Simulation summary

[r2SCAN] monoclinic HfO₂ (space group P2₁/c), Al_Hf-Al_Hf associate, net spin 1 μB at charge -1 and 0 μB at charge -2, in a metastable form at charge -1 (remark: one charge is never the lowest (negative U); such values missed their lab check): effective vibrational energy ħΩ of the charge -1 state along the -1/-2 configuration coordinate = 28 meV, ΔE_rel at q = -2, initial geometry q = -1 = 1.25 eV, Huang–Rhys factor S for relaxation in charge state -2 from the geometry of charge state -1 = 31, effective vibrational energy ħΩ of the charge -2 state along the -1/-2 configuration coordinate = 35 meV, full width at half maximum of the emission band at 0 K for electron capture at charge -1 = 0.60 eV
[HISS] tetragonal GeO₂, point defect Sc_Ge, net spin 1 μB at charge 0 and 0 μB at charge -1 (remark: such values missed their lab check): effective vibrational energy ħΩ of the charge 0 state along the 0/-1 configuration coordinate = 41 meV, ΔE_rel at q = -1, initial geometry q = 0 = 1.56 eV, Huang–Rhys factor S for relaxation in charge state -1 from the geometry of charge state 0 = 31, effective vibrational energy ħΩ of the charge -1 state along the 0/-1 configuration coordinate = 45 meV, full width at half maximum of the emission band at 0 K for electron capture at charge 0 = 0.67 eV
[HSE06] cubic Y2O3 (space group Ia-3), interstitial O, net spin 0 μB at charge +2 and 1 μB at charge +1 (remark: one vibration describes it poorly; such values missed their lab check): effective vibrational energy ħΩ of the charge +2 state along the +2/+1 configuration coordinate = 62 meV, Huang–Rhys factor S for relaxation in charge state +1 from the geometry of charge state +2 = 94, effective vibrational energy ħΩ of the charge +1 state along the +2/+1 configuration coordinate = 46 meV
[HSE06] wurtzite GaN (space group P63mc), Be on Ga's site next to Zn on Ga's site, net spin 1 μB at charge +1 and 0 μB at charge 0 (remark: one charge is never the lowest (negative U); such values missed their lab check): effective vibrational energy ħΩ of the charge +1 state along the +1/0 configuration coordinate = 50 meV, ΔE_rel at q = 0, initial geometry q = +1 = 1.11 eV, Huang–Rhys factor S for relaxation in charge state 0 from the geometry of charge state +1 = 24, effective vibrational energy ħΩ of the charge 0 state along the +1/0 configuration coordinate = 44 meV, full width at half maximum of the emission band at 0 K for electron capture at charge +1 = 0.56 eV
[r2SCAN] bixbyite In₂O₃ (space group Ia-3), point defect Na_In, on the In site with 6 O neighbours at a mean 2.19 Å, net spin 1 μB at charge +1 and 0 μB at charge 0 (remark: the same atoms are lower as another defect; such values missed their lab check): effective vibrational energy ħΩ of the charge +1 state along the +1/0 configuration coordinate = 28 meV, ΔE_rel at q = 0, initial geometry q = +1 = 1.22 eV, Huang–Rhys factor S for relaxation in charge state 0 from the geometry of charge state +1 = 37, effective vibrational energy ħΩ of the charge 0 state along the +1/0 configuration coordinate = 29 meV
[DD-r2SCAN] HfZrO₄ (space group Pc), V_O-V_Zr associate, on the O site with 1 Hf + 2 Zr neighbours at a mean 2.11 Å, net spin 0 μB at charge 0 and 1 μB at charge -1 (remark: one charge is never the lowest (negative U); such values missed their lab check): effective vibrational energy ħΩ of the charge 0 state along the 0/-1 configuration coordinate = 76 meV, ΔE_rel at q = -1, initial geometry q = 0 = 4.00 eV, Huang–Rhys factor S for relaxation in charge state -1 from the geometry of charge state 0 = 120, effective vibrational energy ħΩ of the charge -1 state along the 0/-1 configuration coordinate = 33 meV
[HISS] wurtzite ZnO (space group P63mc), S on O's site, net spin 0 μB at charge +2 and 1 μB at charge +1 (remark: one charge is never the lowest (negative U); one vibration describes it poorly; such values missed their lab check): effective vibrational energy ħΩ of the charge +2 state along the +2/+1 configuration coordinate = 57 meV, effective vibrational energy ħΩ of the charge +1 state along the +2/+1 configuration coordinate = 33 meV
[HISS] m-ZrO₂, point defect Ba_Zr, net spin 2 μB at charge +2 and 1 μB at charge +1 (remark: the same atoms are lower as another defect; such values missed their lab check): effective vibrational energy ħΩ of the charge +2 state along the +2/+1 configuration coordinate = 33 meV, ΔE_rel at q = +1, initial geometry q = +2 = 1.56 eV, Huang–Rhys factor S for relaxation in charge state +1 from the geometry of charge state +2 = 38, effective vibrational energy ħΩ of the charge +1 state along the +2/+1 configuration coordinate = 37 meV, full width at half maximum of the emission band at 0 K for electron capture at charge +2 = 0.62 eV
[HISS] InGaZnO₄ (space group P2/m), Al_Ga-Fᵢ associate, with its cations ordered, net spin 2 μB at charge +1 and 1 μB at charge 0 (remark: the same atoms are lower as another defect; such values missed their lab check): effective vibrational energy ħΩ of the charge +1 state along the +1/0 configuration coordinate = 28 meV, ΔE_rel at q = 0, initial geometry q = +1 = 1.45 eV, Huang–Rhys factor S for relaxation in charge state 0 from the geometry of charge state +1 = 43, effective vibrational energy ħΩ of the charge 0 state along the +1/0 configuration coordinate = 31 meV, full width at half maximum of the emission band at 0 K for electron capture at charge +1 = 0.54 eV
[DD-r2SCAN] alpha-Al₂O₃ (space group R-3c), point defect Sc_Al, net spin 1 μB at charge +1 and 0 μB at charge 0 (remark: such values missed their lab check): effective vibrational energy ħΩ of the charge +1 state along the +1/0 configuration coordinate = 54 meV, ΔE_rel at q = 0, initial geometry q = +1 = 1.89 eV, Huang–Rhys factor S for relaxation in charge state 0 from the geometry of charge state +1 = 28, effective vibrational energy ħΩ of the charge 0 state along the +1/0 configuration coordinate = 61 meV, full width at half maximum of the emission band at 0 K for electron capture at charge +1 = 0.83 eV
[HSE06] rutile (TiO₂), point defect Pd_Ti, net spin 1 μB at charge +1 and 0 μB at charge 0 (remark: the same atoms are lower as another defect; depends on the cell's size; such values missed their lab check): effective vibrational energy ħΩ of the charge +1 state along the +1/0 configuration coordinate = 29 meV, ΔE_rel at q = 0, initial geometry q = +1 = 1.03 eV, Huang–Rhys factor S for relaxation in charge state 0 from the geometry of charge state +1 = 29, effective vibrational energy ħΩ of the charge 0 state along the +1/0 configuration coordinate = 30 meV, full width at half maximum of the emission band at 0 K for electron capture at charge +1 = 0.49 eV
[HSE06] zinc-blende GaAs (space group F-43m), V_Ga-Hᵢ associate, net spin 2 μB at charge 0 and 1 μB at charge -1 (remark: the spin is unsure; such values missed their lab check): effective vibrational energy ħΩ of the charge 0 state along the 0/-1 configuration coordinate = 11 meV, ΔE_rel at q = -1, initial geometry q = 0 = 0.17 eV, Huang–Rhys factor S for relaxation in charge state -1 from the geometry of charge state 0 = 13, effective vibrational energy ħΩ of the charge -1 state along the 0/-1 configuration coordinate = 12 meV, full width at half maximum of the emission band at 0 K for electron capture at charge 0 = 0.10 eV
[HSE06] beta-Si₃N₄, Al_Si-C_Si associate, net spin 1 μB at charge 0 and 0 μB at charge -1, in a metastable form at charge 0 (remark: such values missed their lab check): effective vibrational energy ħΩ of the charge 0 state along the 0/-1 configuration coordinate = 61 meV, ΔE_rel at q = -1, initial geometry q = 0 = 0.92 eV, Huang–Rhys factor S for relaxation in charge state -1 from the geometry of charge state 0 = 12, effective vibrational energy ħΩ of the charge -1 state along the 0/-1 configuration coordinate = 72 meV, full width at half maximum of the emission band at 0 K for electron capture at charge 0 = 0.66 eV